Relaxed structures from a DFT study of the reaction Si-N-H* + WF6 → Si-N-WF5* + HF (next cycle's ligand exchange; following N-H* + SiCl4 → N-SiCl3* + HCl and then N-SiCl3* + NH3 → N-SiCl2(NH2)* + HCl and then N-SiCl2(NH2)* + NH3 → N-SiCl(NH2)2* + HCl and then N-SiCl(NH2)2* + NH3 → N-Si(NH2)3* + HCl; the grafted Si is bonded to one NH of the surface) on β-Si3N4(0001) with 6.0 NH2 and 6.0 NH per nm²

They can include metastable forms, forms that only their symmetry keeps from distorting, and reference structures, such as a clean host or a free molecule. Many lattices were held, and may come from another functional. Learned potentials proposed many of the starting structures, and made any amorphous part.

A slab (5 F, 49 H, 72 N, 46 Si and 1 W atoms), relaxed in r2SCAN+rVV10 with the first 60 atoms held:
173
Lattice="13.1581 0 0 -6.5791 11.3953 0 0 0 27.5" pbc="T T F"
H 10.907 0.976 6
H 6.859 1.361 6
H 1.971 1.461 6
H 4.328 4.775 6
H 0.28 5.159 6
H 8.55 5.26 6
H -2.251 8.573 6
H 6.859 8.958 6
H 1.971 9.058 6
H 4.546 1.866 6.36
H -0.657 2.727 6.36
H 9.268 3.005 6.359
H -2.033 5.664 6.36
H 5.922 6.525 6.36
H 2.69 6.803 6.359
H 4.546 9.463 6.36
H -0.657 10.323 6.36
H -3.89 10.602 6.359
N 8.772 0 7.197
Si 10.487 0.212 7.197
Si 7.731 1.378 7.197
Si 1.52 2.207 7.197
N -0.203 2.392 7.197
N 4.609 2.426 7.197
N 8.752 2.779 7.197
N 2.193 3.798 7.197
Si 3.908 4.011 7.197
Si 1.152 5.177 7.197
Si 8.099 6.006 7.197
N -1.97 6.225 7.197
N 6.376 6.19 7.197
N 2.173 6.577 7.197
N -4.386 7.597 7.197
Si -2.672 7.809 7.197
Si 7.731 8.975 7.197
Si 1.52 9.804 7.197
N -0.203 9.989 7.197
N 4.609 10.023 7.197
N -4.406 10.375 7.197
N 4.386 0 8.649
N 10.985 1.02 8.649
N 1.97 1.372 8.649
N 6.782 1.406 8.649
Si 5.059 1.591 8.649
Si -1.152 2.42 8.649
Si 9.251 3.586 8.649
N -2.193 3.798 8.649
N 4.406 4.818 8.649
N 0.203 5.205 8.649
N 8.549 5.171 8.649
Si -1.52 5.39 8.649
Si 5.427 6.218 8.649
Si 2.672 7.384 8.649
N 4.386 7.597 8.649
N -2.173 8.617 8.649
N 1.97 8.969 8.649
N 6.782 9.003 8.649
Si 5.059 9.188 8.649
Si -1.152 10.017 8.649
Si -3.908 11.183 8.649
Si 10.485 0.198 10.079
Si 7.732 1.385 10.104
Si 1.511 2.207 10.103
N -0.216 2.393 10.093
N 4.617 2.412 10.097
N 8.763 2.785 10.1
N 2.194 3.798 10.126
Si 3.915 3.997 10.102
Si 1.162 5.189 10.1
Si 8.085 6.008 10.104
N -1.962 6.215 10.093
N 6.358 6.187 10.096
N 2.181 6.593 10.096
N 8.771 7.596 10.124
Si -2.668 7.8 10.102
Si 7.739 8.986 10.101
Si 1.5 9.799 10.105
N -0.223 9.987 10.097
N 4.619 10.014 10.097
N -4.4 10.389 10.095
N 2.191 11.39 10.126
N 10.974 1.028 11.525
Si -1.158 2.426 11.547
N 1.942 1.372 11.557
N 6.79 1.4 11.555
Si 5.072 1.583 11.561
Si 9.248 3.605 11.553
N -2.189 3.808 11.644
N 4.404 4.802 11.556
N 0.216 5.211 11.552
N 8.538 5.179 11.56
Si -1.501 5.395 11.552
Si 5.412 6.205 11.558
Si 2.666 7.403 11.56
N -2.173 8.599 11.555
N 1.948 8.975 11.563
N 6.797 9.007 11.551
Si 5.085 9.183 11.556
Si -1.17 10.005 11.56
Si -3.922 11.194 11.563
N 4.385 7.603 11.656
N -2.202 11.394 11.652
Si 10.417 0.209 12.912
N 4.57 2.454 12.943
N 8.746 2.725 12.933
N 6.411 6.203 12.942
N -2.008 6.261 12.934
N 2.178 6.514 12.937
N -0.166 10.005 12.941
N 4.581 10.086 12.932
N -4.432 10.323 12.939
Si 7.695 1.376 13.04
Si 1.533 2.193 13.03
N -0.179 2.406 12.957
Si 3.889 4.02 13.018
Si 1.145 5.154 13.016
Si 8.104 6.015 13.018
Si -2.683 7.831 13.026
Si 7.715 8.95 13.027
Si 1.523 9.799 13.038
N 8.753 0.007 13.154
N 2.183 3.786 13.162
N -4.383 7.591 13.163
H 4.158 1.82 13.631
H -0.463 3.156 13.595
H 2.951 6.429 13.603
H 6.09 6.912 13.61
H -2.306 5.623 13.666
H 4.245 9.47 13.671
H -3.716 10.343 13.664
H -0.531 10.637 13.652
H 8.936 3.259 13.776
N 10.972 1.059 14.429
H 11.982 1.242 14.414
N 2.096 1.381 14.438
N 4.295 4.938 14.425
N 0.14 5.078 14.421
H 1.816 7.968 14.356
N -2.254 8.711 14.44
N 6.694 8.815 14.397
N 2.03 8.961 14.44
N 6.785 1.314 14.472
N 8.579 5.163 14.466
H 10.492 1.946 14.575
H 5.263 5.194 14.559
H -0.445 5.881 14.609
H -1.278 8.872 14.642
H 6.092 9.594 14.625
H 1.688 0.482 14.661
H 6.052 1.965 14.695
H 7.883 4.525 14.838
H 10.749 0.421 15.222
H 8.847 5.793 15.215
H 7.149 0.78 15.26
H 2.075 1.961 15.269
H 3.881 4.599 15.284
H 0.639 4.812 15.262
H -2.783 8.503 15.277
H 7.139 8.506 15.253
Si 2.404 9.428 16.05
F 6.457 11.337 16.067
N 3.944 10.19 16.222
H 2.89 7.19 16.583
N 1.298 10.609 16.658
N 2.317 7.951 16.93
H 0.375 10.277 16.914
F 6.207 9.065 17.309
W 5.233 10.675 17.383
H 1.658 11.179 17.415
F 11.195 1.07 17.476
H 2.469 8.03 17.929
F 6.477 11.213 18.749
F 4.201 10.107 18.843

A slab (5 F, 49 H, 72 N, 46 Si and 1 W atoms), relaxed in r2SCAN+rVV10 with the first 60 atoms held:
173
Lattice="13.1581 0 0 -6.5791 11.3953 0 0 0 27.5" pbc="T T F"
H 10.907 0.976 6
H 6.859 1.361 6
H 1.971 1.461 6
H 4.328 4.775 6
H 0.28 5.159 6
H 8.55 5.26 6
H -2.251 8.573 6
H 6.859 8.958 6
H 1.971 9.058 6
H 4.546 1.866 6.36
H -0.657 2.727 6.36
H 9.268 3.005 6.359
H -2.033 5.664 6.36
H 5.922 6.525 6.36
H 2.69 6.803 6.359
H 4.546 9.463 6.36
H -0.657 10.323 6.36
H -3.89 10.602 6.359
N 8.772 0 7.197
Si 10.487 0.212 7.197
Si 7.731 1.378 7.197
Si 1.52 2.207 7.197
N -0.203 2.392 7.197
N 4.609 2.426 7.197
N 8.752 2.779 7.197
N 2.193 3.798 7.197
Si 3.908 4.011 7.197
Si 1.152 5.177 7.197
Si 8.099 6.006 7.197
N -1.97 6.225 7.197
N 6.376 6.19 7.197
N 2.173 6.577 7.197
N -4.386 7.597 7.197
Si -2.672 7.809 7.197
Si 7.731 8.975 7.197
Si 1.52 9.804 7.197
N -0.203 9.989 7.197
N 4.609 10.023 7.197
N -4.406 10.375 7.197
N 4.386 0 8.649
N 10.985 1.02 8.649
N 1.97 1.372 8.649
N 6.782 1.406 8.649
Si 5.059 1.591 8.649
Si -1.152 2.42 8.649
Si 9.251 3.586 8.649
N -2.193 3.798 8.649
N 4.406 4.818 8.649
N 0.203 5.205 8.649
N 8.549 5.171 8.649
Si -1.52 5.39 8.649
Si 5.427 6.218 8.649
Si 2.672 7.384 8.649
N 4.386 7.597 8.649
N -2.173 8.617 8.649
N 1.97 8.969 8.649
N 6.782 9.003 8.649
Si 5.059 9.188 8.649
Si -1.152 10.017 8.649
Si -3.908 11.183 8.649
Si 10.494 0.199 10.107
Si 7.739 1.388 10.102
Si 1.502 2.209 10.102
N -0.225 2.388 10.1
N 4.619 2.417 10.091
N 8.763 2.79 10.096
N 2.191 3.8 10.129
Si 3.913 4 10.103
Si 1.16 5.191 10.102
Si 8.086 6.01 10.1
N -1.96 6.21 10.096
N 6.361 6.187 10.095
N 2.181 6.593 10.096
N -4.384 7.598 10.125
Si -2.664 7.796 10.101
Si 7.74 8.988 10.101
Si 1.504 9.802 10.103
N -0.218 9.991 10.089
N 4.619 10.009 10.096
N -4.4 10.391 10.09
N 2.193 11.392 10.137
Si 5.076 1.59 11.549
Si 9.248 3.611 11.548
Si -1.176 10.014 11.539
Si -3.913 11.205 11.545
N 4.381 0.009 11.623
N 10.984 0.992 11.573
N 1.945 1.379 11.554
N 6.798 1.426 11.557
Si -1.168 2.399 11.565
N 4.413 4.794 11.56
N 0.221 5.225 11.561
N 8.535 5.182 11.555
Si -1.5 5.386 11.558
Si 5.418 6.201 11.558
Si 2.673 7.402 11.556
N 4.39 7.593 11.638
N -2.162 8.598 11.551
N 1.937 8.969 11.567
N 6.805 9.018 11.556
Si 5.087 9.175 11.551
N -2.191 3.798 11.653
N -0.163 2.418 12.95
N 4.564 2.441 12.936
N 8.742 2.737 12.928
N 6.42 6.224 12.941
N -2.009 6.254 12.939
N 4.554 10.029 12.927
N -0.177 10.066 12.914
N -4.388 10.326 12.921
Si 10.471 0.197 13.039
Si 7.717 1.374 13.023
Si 1.535 2.204 13.023
Si 3.904 4.013 13.026
Si 1.154 5.159 13.021
Si 8.115 6.017 13.018
N 2.206 6.516 12.95
Si -2.674 7.828 13.019
Si 7.74 8.97 13.025
Si 1.506 9.828 13.013
N 8.762 0.01 13.198
N 2.195 3.793 13.177
N -4.375 7.598 13.171
H 4.143 1.806 13.617
H -0.486 3.115 13.623
H -2.408 5.622 13.633
H 3.006 6.393 13.581
H 6.073 6.897 13.627
H -3.647 10.308 13.621
H -0.539 10.733 13.593
H 9.38 2.9 13.698
H 4.286 9.384 13.667
H 1.897 7.92 14.203
N 6.733 1.336 14.446
N 2.099 1.369 14.425
N 4.326 4.906 14.428
N 0.153 5.098 14.429
N 8.65 5.177 14.441
N -2.22 8.724 14.425
N 1.896 8.924 14.421
N 6.783 8.936 14.43
N 11.02 0.845 14.548
H 11.97 1.204 14.527
H 1.775 0.423 14.574
H 6.063 2.088 14.555
H 8.169 4.308 14.636
H 5.272 5.212 14.597
H -0.496 5.861 14.572
H -1.232 8.868 14.584
H 6.128 9.671 14.641
H 10.427 1.508 15.031
H 7.254 1.177 15.3
H 2.064 1.908 15.28
H 3.836 4.696 15.286
H 0.651 4.873 15.281
H 8.613 5.768 15.264
H -2.689 8.437 15.275
H 7.133 8.511 15.275
F 4.398 7.78 15.473
H 4.063 10.453 15.898
H -0.084 10.584 15.914
Si 1.912 9.27 16.062
N 3.476 9.964 16.583
N 0.565 10.163 16.562
N 2.318 7.932 17.044
F 5.683 6.724 17.239
F 5.783 9.138 17.171
W 4.278 7.979 17.347
H 1.785 7.146 17.386
H 3.435 10.561 17.406
H 0.353 10.384 17.522
F 3.699 6.528 18.405
F 4.178 8.91 18.966
